When HCl-covered rutile GeO2(110) (0.9 HCl/nm², initially bare) (1.07 nm² cell) is calculated with r²SCAN+rVV10 (remark: from a provisional projection; sensitive to the slab's thickness), the average H–O ICOHP of added H bonded to 1 O is -8.86 eV and the ⟨ICOBI⟩(H–O), added H, CN_O = 1 is 0.72.